Calculated properties

With BEEF-vdW on rev-vdW-DF2 geometries, we obtain for an ordered monolayer of the aminosilane C12H29NSi (O-H* + R-SiMe2(NMe2) → O-SiMe2R* + HNMe2, R = octyl) on OH-terminated α-Al₂O₃(0001) with a bridging OH density of 15.3 nm⁻² (remark: not checked against measurements; a small difference, which magnifies errors) an incremental reaction energy per added molecule (2.04 → 2.56 nm⁻², negative if exothermic) of -0.2 eV and an incremental reaction energy per added molecule (2.56 → 3.41 nm⁻², negative if exothermic) of 3.8 eV.

Calculations on an ordered monolayer of the thiol C12H10S (R-SH → RS* + H*, R = biphenyl-4-yl, H* on a surface anion) on bare Cu2O(111) with optB88-vdW on rev-vdW-DF2 geometries (remark: not checked against measurements; a non-stoichiometric surface may be more stable; a small difference, which magnifies errors; at one density or more, the molecules pull a cation off the surface, and may etch it; at one density or more, includes a rearrangement of the surface) yield an incremental reaction energy per added molecule (3.23 → 4.84 nm⁻², negative if exothermic) of -1.8 eV.

With BEEF-vdW on rev-vdW-DF2 geometries, we obtain for an ordered monolayer of the phosphonic acid C8H19O3P (R-PO(OH)2 → RPO3H* + H*, R = octyl, H* on a surface anion) on bare rutile TiO2(110) (remark: not checked against measurements; sensitive to the slab's thickness; a small difference, which magnifies errors; at one density or more, protons moved, so the layer isn't quite the equation's product) an incremental reaction energy per added molecule (2.61 → 3.49 nm⁻², negative if exothermic) of -1.6 eV.

With optB88-vdW on rev-vdW-DF2 geometries, we obtain for an ordered monolayer of the phosphonic acid C6H7O3P (R-PO(OH)2 → RPO3* + H2, R = phenyl) on clean Cu(100) single-crystal surface (remark: not checked against measurements; a small difference, which magnifies errors) an incremental reaction energy per added molecule (3.94 → 4.51 nm⁻², negative if exothermic) of 0.1 eV and an incremental reaction energy per added molecule (4.51 → 5.26 nm⁻², negative if exothermic) of 3.4 eV.